Computed values

According to r2SCAN-L, the (110) surface of MgSc2Zn [P4mm] (11.1 Å film) (remark: doubtful: it includes the strain energy of another functional's geometry) has a surface energy σ of 1.1 J/m².